{"formula": "MnB", "sg": "Cmcm", "xc": "PBEsol+SOC", "theoretical Eg [eV]": 0.00, "experiment": "MnB (Pnma): band gap = 0 eV (a metal, no gap)"}
{"formula": "Al1 As3 In3 P1", "sg": "#6", "xc": "DFT-HSE06", "theoretical largest energy gap near the Fermi level [eV]": 1.068, "theoretical E_gap (HOMO-LUMO) [eV]": 1.068}
{"formula": "Bi1 Ge1 Sc2 Te2 Y2", "sg": "#10", "xc": "r2SCAN+SOC", "D(E) averaged from about 0.4 eV below to about 0.4 eV above EF [states/eV per atom]": 0.355, "mixing enthalpy with respect to P2/m Sc4GeBiTe2 and P2/m Y4GeBiTe2 [meV/atom]": 39.76}
{"formula": "TiTe", "sg": "P4/nmm", "case": "neutral C interstitial, 32-atom cell", "xc": "r2SCAN+D3(BJ)", "maximum host-atom displacement [Å]": 0.729}
{"formula": "ZrNi2Si2", "sg": "I4/mmm", "xc": "BLYP", "D(E) averaged from about 0.4 eV below to about 0.4 eV above EF [states/eV per atom]": 0.606}
{"formula": "F4 K2 O2 Ru1", "sg": "#12", "case": "neutral hydrogen interstitial defect, 36-atom cell", "xc": "r2SCAN+D3(BJ)", "net spin magnetisation per cell [Bohr magnetons]": 1, "maximum local spin moment [Bohr magnetons]": 0.471}
{"formula": "InGaAl2P4", "sg": "I-42m", "case": "(100) surface, 13.9 Å film", "xc": "DFT-PBEsol", "E_surf [J/m2]": 1.16}
{"formula": "LaAuSb", "sg": "P63/mmc", "case": "As substituting for Sb, 1 in 12", "xc": "PET-OMat-S (machine-learned potential)", "substitution energy [eV]": -0.04}